At the HSE06 ΔSCF level, a Si atom (bonded to 1 O at 1.68 Å, 1 Ge at 2.40 Å and 1 Si at 2.41 Å; 1.4 Å from the defect's centre; 0.6 Å into the Si0.5Ge0.5 from the interface) at an O vacancy (charge 0; 0.2 Å into the Si0.5Ge0.5 from the interface) in a stack of SiO2 on Si0.5Ge0.5(001) pseudomorphic to Si (remark: atoms' shifts narrowly missed their lab check; one small model of the interface; the alloy is an ordered stand-in; the frozen core made Si's shifts 12% too large in test molecules) shows a shift in the silicon 2p core-electron binding energy from its mean inside the pristine Si0.5Ge0.5 of 1.39 eV.